{"compound": "Ag1 Ba1 Ge2", "space_group": "Cmcm, orthorhombic", "method": "r2SCAN", "field gradient Vzz (Ge) [×10²¹ V/m²]": -4.01, "field gradient's asymmetry (Ge)": 0.92, "quadrupole coupling size (Ge) [MHz]": 19.0, "highest NQR line (Ge) [MHz]": 2.94}